Calculated properties

reduced-density amorphous InGaZnO4 (ρ = 5.24 g cm⁻³), Zn atom (bonded to 4 O; 3.64 Å from the defect) at interstitial H (charge +1; as a hydroxyl; nearest metals In at 2.6 Å, In at 2.7 Å, In at 2.7 Å, Zn at 2.7 Å and Zn at 3.6 Å)
functional: DFT (r2SCAN)
remark: such values missed their lab check; a learned potential made the glass; the sign means little, as η is near 1
⁶⁷Zn C_Q: 24.1 MHz
EFG tensor asymmetry: 0.96